Computed values

am-Ga₂O₃, O atom (bonded to 3 Ga; 3.63 Å from the defect) at interstitial H (charge +1; as a hydroxyl; nearest metals Ga at 2.4 Å, Ga at 2.4 Å, Ga at 2.6 Å, Ga at 2.7 Å and Ga at 3.4 Å); LAK on r²SCAN geometries (remark: such values missed their lab check; a learned potential made the glass); quadrupole coupling C_Q of ¹⁷O: 6.72 MHz
amorphous oxide of In and Ga in the atomic ratio 1:5, O atom (neighbours Ga at 1.88 Å (which has 4 O), Ga at 1.88 Å (4 O), Ga at 1.94 Å (4 O); 2.22 Å from the defect) at an O vacancy (charge +2; the missing O was bonded to 2 In and 2 Ga; nearest metals Ga at 1.7 Å, Ga at 2.2 Å, In at 2.5 Å, In at 2.9 Å and Ga at 3.1 Å); r2SCAN meta-GGA (remark: such values missed their lab check; a learned potential made the glass; includes a lasting rearrangement of the glass); quadrupole coupling C_Q of ¹⁷O: 5.65 MHz; field-gradient asymmetry η: 0.49